{"formula": "Pt2Ge (platinum germanide)", "sg": "I4/mmm", "xc": "GGA-PBEsol", "near-Fermi-level density of states (DOS, window half-width ≈ 0.4 eV) [states/eV per atom]": 0.284}
{"formula": "W4Mo", "sg": "C2/m", "case": "(100) surface, 6.4 Å film", "xc": "GGA-PBEsol", "near-Fermi-level density of states (DOS, window half-width ≈ 0.2 eV) [states/eV per atom]": 1.021}
{"formula": "Ag3Au2InSn2", "sg": "Pm", "xc": "GGA-PBEsol", "near-Fermi-level density of states (DOS, window half-width ≈ 0.4 eV) [states/eV per atom]": 0.328}
{"formula": "NbSnS2 (niobium tin sulfide)", "sg": "P63/mmc", "case": "As atom occupying a Sn lattice site, substitution level 1/8", "xc": "GGA-PBE", "energy of substitution [eV]": 0.6}